Computed values

| Formula | Symmetry | Case | Theory | Mean radial displacement of the defect's first coordination shell (positive outward) [Å] | max. displacement of host atoms [Å] |
|---|---|---|---|---|---|
| NbFeIr₂ | P4/mmm, no. 123 | neutral Fe on the Ir site (Fe_Ir), 32-atom cell | r²SCAN | -0.003 | 0.035 |
| NbRuFePt | Pmmm, no. 47 | neutral vacant Ru site (Va_Ru), 32-atom cell | r²SCAN | -0.009 | 0.109 |
| Mn₂PtNi₉ | Cmmm, no. 65 | neutral vacant Ni site (Va_Ni) (site 4 of 4), 24-atom cell | PBEsol | -0.017 | 0.097 |
| Ga3AlP4 | I212121 | neutral P vacancy (next to 4 Ga), 32-atom cell | r²SCAN | -0.104 | 0.179 |